## A15 Nb3Rh, molybdenum incorporated on the rhodium sublattice (MoRh), 1 of 8 replaced
vdW-DF-cx results
remark: doubtful: it includes the strain energy of another functional's geometry
ΔE_sub: 1.06 eV

## CsRbNb2N4 (F-43m)
DFT-HSE06 results
theoretical E_gap: 2.59 eV

## rhombohedral MgO6Si2Sn (R3, #146), 2D sheet, 2-layer-thick film
rev-vdW-DF2 results
theoretical minimum direct energy gap: 2.887 eV

## orthorhombic CuOY3 (Cmcm, #63), neutral copper vacancy defect (VCu), 30-atom supercell, elemental reference states
BEEF-vdW results
remark: doubtful: it includes the strain energy of another functional's geometry
defect formation enthalpy ΔH_f: 1.29 eV